Calculated properties

According to r²SCAN, YZrSiS2 in P4/nmm, #129 has a density of 4.54 g cm⁻³, a signed distance to the hull of all other phases (positive above) of 156 meV atom⁻¹, a cohesive energy per atom of 5.72 eV/atom and a density of states at the Fermi level of 0.30 per eV per atom.